Simulation summary

* slab model of the monoclinic HfO₂ (111) surface (P21/c, free-standing, 5 cation layers), 1×2 surface cell, no adsorbates: one-shot HSE06 on r²SCAN+rVV10 orbitals and geometries (remark: this method missed its lab check; the k-mesh can miss a band edge) depth of the bulk valence band maximum below the average of the two surface vacuum levels 8.10 eV
* 1T-SnS₂ monolayer, free-standing, with one top-side S point vacancy and one Co atom, adsorption minimum, atom coming from beneath the sheet: r²SCAN+rVV10 Co Bader charge 0.60 e, local magnetic moment on the Co atom from Hirshfeld partitioning 1.71 Bohr magnetons, total spin moment M_tot 1 Bohr magnetons, shortest Co–S interatomic distance 2.15 angstrom, shortest Co–Sn interatomic distance 2.58 angstrom
* alpha-aluminium oxide (No. 167), point defect Fe_Al: DFT-HSE06 (remark: this method missed its lab check on levels) ZPL for capture of a valence-band hole (initial charge state -1) 4.22 eV, reorganisation energy λ for hole capture by a centre of charge -1 1.10 eV, average phonon energy for hole capture in charge state -1 90 meV, lower bound to the Huang-Rhys S factor for hole capture at a centre in charge state -1 12.3, classical hole capture barrier (q = -1) 2.21 eV, emission maximum assuming radiative hole capture by a center of charge -1 3.12 eV
* In-Ga-O in the amorphous phase (In:Ga at. ratio 1:1), O atom (neighbours Ga at 1.92 Å (which has 4 O), In at 2.12 Å (5 O), In at 2.15 Å (5 O); 2.53 Å from the defect) at an O vacancy (charge 0; the missing O was bonded to 3 Ga; nearest metals Ga at 1.5 Å, Ga at 1.7 Å, Ga at 2.5 Å, In at 3.0 Å and Ga at 3.3 Å), 1 eV smearing, energy calibration from the experimental ZnO peak position: r²SCAN with half a core hole (remark: such values missed their lab check; a learned potential made the glass) O K-edge absorption threshold (taken at a cross-section of 0.25 Mb) 530.80 eV, centre of gravity of the oxygen K-edge X-ray absorption spectrum over 528–548 eV 538.48 eV, position of the 1st of 4 absorption peaks at the O K edge 533.5 eV, O K-edge NEXAFS peak energy (2nd peak out of 4) 535.5 eV, O K-edge XAS peak energy E_peak (3rd of 4) 538.0 eV, X-ray absorption peak energy Ep (O K edge, 4th of 4 peaks) 542.8 eV
* K at the fcc Au Σ9 (221)[11̄0] symmetric tilt GB, Au substitutional site, 1.8 Å off the boundary plane, 1 solute/0.77 nm²: DFT-r2SCAN (remark: this method missed its lab check) E_seg relative to a substitutional site in bulk Au (negative if bound) -0.41 eV
* RhSi (rhodium monosilicide) (No. 62): DFT-r2SCAN bulk N(EF) 0.266 states/(eV atom)
* polar orthorhombic HfO₂ with Ce substituting for 3.12% of the cations, mechanically free, single Hf₃₁CeO₆₄ SQS, monodomain, long axis as 1, polarization as 3, sign of P taken from the fluorite reference: DFT-PBEsol (remark: not checked against measurements) piezoelectric tensor element e33 -1.39 C m⁻², piezoelectric tensor element e31 -1.51 C m⁻², piezoelectric tensor element e32 -1.41 C m⁻², piezoelectric tensor element e15 -0.21 C m⁻², piezoelectric tensor element e24 0.68 C m⁻²
* a single Ru adatom on Cu(111) with Si in a quarter of its top layer: r²SCAN+rVV10 (remark: functionals disagree on its spin; the added element's arrangement is assumed) shortest distance to an Cu atom at the transition state of the lowest-barrier hop 2.43 angstrom, transition-state height above the clean surface's topmost atom, for the lowest-barrier hop 1.91 angstrom, atoms-in-molecules (AIM) charge at the saddle point of the minimum-barrier hop 0.16 e, abs(ms) of the adatom from Hirshfeld partitioning, saddle point of the lowest-barrier hop 2.66 Bohr magnetons
* diamond cubic elemental silicon (No. 227), point defect Au_Si, charge 0, spin 1/2, about C1 symmetry, nucleus: Au with 4 Si at 2.38 to 2.44 Å, part of the defect, 2.44 Å from the atom with the most spin: PBEsol on HSE06 geometries (remark: transition-metal guests' couplings missed their lab check; not the lowest state that a search found; the ground state is unsure; the orbital term is left out, and may be large) ¹⁹⁷Au Fermi contact term a_iso -14.7 MHz, axial hyperfine constant b of the ¹⁹⁷Au nucleus (where A∥ = a + 2b) -9.48 MHz
* tetragonal Hf₀.₅Zr₀.₅O₂:Si (P42/nmc, Si at 3.12% of cations), fully relaxed, single Zr₁₆Hf₁₅SiO₆₄ SQS: DFT-r2SCAN (remark: not checked against measurements; the tetragonal cell has distorted in this method) calculated energy band gap (counting any defect levels) 4.63 eV
* W at the Σ3 (110) twist grain boundary in bcc Mo, one solute atom per 0.84 nm²: DFT-r2SCAN (remark: only its sign was checked against measurements) change in ideal work of separation per segregant atom, Rice-Wang thermodynamic model, segregant at its most favourable site on either fracture surface (negative if embrittling) 0.00 eV, change in work of separation per unit area (solute at its most stable site on either fracture surface) 0.00 J m⁻²
* NiSc (No. 221), r2SCAN-optimized geometry: LAK + Boltzmann transport with a constant relaxation time (remark: the same calculation in r2SCAN missed its lab check on Hall coefficients for a constant mean free path) ordinary low-field Hall coefficient RH at 295 K (negative for electrons) -0.203 ×10⁻¹⁰ m³/C
* the reaction Pt(MeCp)(CH3)3* → Pt(MeCp)(CH3)2* + CH3* on Si-terminated PtSi(011) (axes b < a < c): optB88-vdW//rev-vdW-DF2 (remark: this method puts whole depositions too far uphill) reaction energy E_rxn, non-interacting separate adsorbates -2.82 eV
* SnCdLi₂ (No. 225), r2SCAN-optimized geometry: r²SCAN + Boltzmann transport with a constant relaxation time (remark: this method missed its lab check on Hall coefficients for a constant mean free path; the lattice has imaginary phonons at 295 K in one or more functionals; the mean Hall coefficient's sign depends on the scattering that is assumed) ordinary low-field Hall coefficient RH at 295 K (negative for electrons) -0.716 ×10⁻¹⁰ m³/C
* HfZrO₄ (hafnium zirconate) (No. 7), Va_O-F_O associate, polar orthorhombic phase, Hf and Zr in alternate (001) planes, charge 0, spin 1/2, on the O site with 2 Hf and 1 Zr at a mean 2.11 Å and the O site with 2 Hf and 2 Zr at a mean 2.19 Å, about C1 symmetry, nucleus: Zr with 7 O at 2.03 to 2.30 Å, 3.56 Å from the atom with the most spin: r²SCAN on HSE06 geometries (remark: hardly checked against measurements for such a metal; much of the isotropic part may be the PAW potential's error; the isotropic part is numerically unsure by about 3 MHz; the orbital term is left out, and may be large; the isotropic part lacks core polarization; in a test radical the isotropic part was over 25% off the all-electron value) a_iso(⁹¹Zr) -7.00 MHz
* TiN (titanium mononitride) (No. 225), fully relaxed (001)[100] shear deformation: DFT-PBEsol Cauchy shear stress at 1.4% shear strain 2.47 GPa, Cauchy shear stress at 3.5% shear strain 6.10 GPa, Cauchy shear stress at 7% shear strain 12.0 GPa, Cauchy shear stress at 10.5% shear strain 17.8 GPa, Cauchy shear stress at 14% shear strain 23.5 GPa, Cauchy shear stress at 17.5% shear strain 29.0 GPa